## amorphous InGaZnO$_{4}$ generated with a cooling rate of 3 K/ps, Ga atom (bonded to 4 O; 3.84 Å from the defect) at an O vacancy (charge 0; the missing O was bonded to 1 In, 1 Ga and 2 Zn; nearest metals Zn at 1.7 Å, Ga at 1.8 Å, Zn at 2.3 Å, In at 2.4 Å and Zn at 2.9 Å)
r²SCAN results
remark: not checked against measurements; a learned potential made the glass; with the core hole its sign may differ
initial-state Ga 1s binding energy relative to the average for gallium in the defect-free film: -0.37 eV
Ga 1s binding energy shift in the initial-state approximation, relative to the same atom without the defect: -0.04 eV